compound  space group  case  theory  frequency at 50% cumulative lattice thermal conductivity for 100 nm grains [cm^-1]  frequency at 90% cumulative lattice thermal conductivity for 100 nm grains [cm^-1]
triclinic Ba6Mg11F34  P-1  for T = 300 K  r2SCAN  45  256